DFT results

Ti15OsSi16 (Cm, No. 8) by r2SCAN meta-GGA → E_f -0.73 eV atom⁻¹
Pb15ZnO16 (Cm, No. 8) by HSE06+D3 → E_f -1.03 eV atom⁻¹
Bi8In3Nb4AsO28 (P2/m, No. 10) by HSE06 hybrid DFT → E_f -1.68 eV atom⁻¹
FeSn2 (I4/mcm) by GGA-PBEsol → E_f -0.04 eV atom⁻¹